orthorhombic CaMg₂PdPt [Cmcm] by DFT-PBEsol (remark: without LO-TO splitting) => ω_max(Γ) 337 cm-1
Ta2Pd [P4/nmm] by DFT-r2SCAN (remark: without LO-TO splitting) => ω_max(Γ) 191 cm-1
trigonal SrMn₂Sb₂ [P3̄m1], (0001) plane strained biaxially by +2%, remaining dimensions unchanged by SevenNet-l3i5 (machine-learned potential) (remark: not the ground state; without LO-TO splitting) => ω_max(Γ) 121 cm-1
AgCu2AsSe4 [Pmn21] by DFT-PBEsol (remark: without LO-TO splitting) => ω_max(Γ) 242 cm-1
TaVMoRu [P4mm] by DFT-HSE06 (remark: without LO-TO splitting) => ω_max(Γ) 336 cm-1
rhombohedral Ni₄Au [R3̄m], external pressure of 2 GPa by DFT-PBEsol (remark: without LO-TO splitting) => ω_max(Γ) 299 cm-1
tetragonal ZnSiN₂ (zinc silicon nitride) [I4̄2d], biaxial ε_∥ = +2%, (110) plane by DFT (LDA) (remark: without LO-TO splitting) => ω_max(Γ) 861 cm-1
tetragonal SrCa₂NSb [P4/mmm] by DFT-PBEsol (remark: without LO-TO splitting) => ω_max(Γ) 316 cm-1
rhombohedral NiSnF₆ [R3̄], external pressure of 5 GPa by DFT-PBEsol (remark: without LO-TO splitting) => ω_max(Γ) 584 cm-1
ζ′-Au₅Sn, external pressure of 20 GPa by HISS (remark: without LO-TO splitting) => ω_max(Γ) 181 cm-1
trigonal TiSn₃S₄Se₄ [P3m1] by rVV10 (remark: without LO-TO splitting) => ω_max(Γ) 319 cm-1
IrSb [P63/mmc], +3.6% uniaxial strain along [1-100] by DFT-HSE06 (remark: without LO-TO splitting) => ω_max(Γ) 191 cm-1